Simulation summary

[DFT-PBEsol] Co3NiSiPb (P3m1, No. 156): V/N = 12.8 Å³/atom
[DFT-PBEsol] NbCrSi (P-62m, No. 189): V/N = 13.7 Å³/atom